When [MoO(C3H2O4)(OH)(H2O)2](aq) (distorted octahedral, doublet, ligand bound by 2 carboxyl O; ligand, in any protonation state: malonate) is calculated with ωB97M-V/SMD//B3LYP-D4 with no outer waters, the spin population on Mo is 0.98.